Computed values

| Formula | Symmetry | Case | Method | Distance between the Mo-Mo neighbours that the load stretches most (at 0% tensile strain) [Å] | Distance between the Mo-Mo neighbours that the load stretches most (at 1% tensile strain) [Å] | Distance between the Mo-Mo neighbours that the load stretches most (at 2.5% tensile strain) [Å] | Distance between the Mo-Mo neighbours that the load stretches most (at 5% tensile strain) [Å] | Distance between the Mo-Mo neighbours that the load stretches most (at 7.5% tensile strain) [Å] | Distance between the Mo-Mo neighbours that the load stretches most (at 10% tensile strain) [Å] |
|---|---|---|---|---|---|---|---|---|---|
| Mo | Im-3m | ordered alloy with Ga on 1 of 16 Mo sites, neutral Mo15Ga cell of symmetry Pm-3m, in tension along [100], other stresses relaxed | r2SCAN | 3.174 | 3.208 | 3.260 | 3.348 | 3.435 | 3.522 |